Calculated properties

At the transition-state theory on r2SCAN+rVV10 level, tricarbonyl(1,3-cyclohexadiene)ruthenium adsorbed on amorphous Si3N4 surface with 4.3 NH2 nm⁻² and 4.3 NH nm⁻² (lateral cell area 1.16 nm², under 10 Pa of gas) (remark: not checked against measurements; one patch of a glass that a learned potential made; the slab has a lower form) shows a log10 of the equilibrium fractional coverage by the intact molecule at 250 °C, ignoring reactions of -7.0.
At the transition-state theory on rev-vdW-DF2//r2SCAN+rVV10 level, H2 adsorbed on a full inhibitor layer of benzaldehyde (bound by benzaldehyde → C7H5O* + ½ H2; 2.0 per nm²) on pristine W(110) (lateral cell area 1.48 nm², under 10 Pa of gas) (remark: r2SCAN+rVV10 missed its lab check on layers' densities and losses) shows a log10 of the equilibrium fractional coverage by the intact molecule at 250 °C, ignoring reactions of -8.2.